DFT results

* Cu3NiO6 (space group Cmmm): PBEsol+SOC density of states within about 0.2 eV of the Fermi level 0.770 states/eV per atom, largest spin moment on one atom 0.582 μB, largest orbital moment on one atom, in size 0.080 μB
* Zn4HgSeTe4 (space group Cm), at 6 GPa: r²SCAN volume 25.9 Å³ per atom
* LiNbO3-type MgTiO3 (space group R3c): PBEsol+U calculated smallest direct gap 4.002 eV [expt.: MgTiO3 (geikielite, R-3): band gap 3.7 eV]
* Pb3MgSe2Te2 (space group R3m): HSE lattice constant a 4.359 Å, lattice constant c 43.25 Å, density 7.413 g/cm³, mean distance to the nearest neighbour 3.028 Å, shortest distance from Pb to its first shell of neighbours 3.031 Å, longest distance from Pb to its first shell of neighbours 3.257 Å
* Cu3Co (space group Cmmm): DFT-LDA bulk modulus 206 GPa
* BSe (space group R-3m), at 3 GPa: r2SCAN+D4 hole mass (harmonic mean over directions) 0.458 m_e
* Cd5S4Se (space group I4/m), under uniaxial strain of +1% in the [001] direction: r²SCAN lattice constant a 8.681 Å, lattice constant c 5.567 Å, density 6.089 g/cm³, mean distance to the nearest neighbour 2.697 Å, shortest distance from S to its first shell of neighbours 2.679 Å, longest distance from S to its first shell of neighbours 2.784 Å
* MoZrS2Te2 (space group P3m1): PET-OMat-S (machine-learned potential) (remark: doubtful: it includes the strain energy of another functional's geometry) formation energy -0.74 eV per atom
* Cu3Mo (space group Pmmm): GGA-PBEsol volume 12.5 Å³ per atom
* GdYO4 (space group Cm), on the lattice of LuYO4: r²SCAN largest spin moment on one atom 6.748 μB
* AlZr2B (space group R-3m): r²SCAN formation energy -0.42 eV per atom
* Mg6TeSe5 (space group C2/m): GGA-PBEsol bulk modulus 61 GPa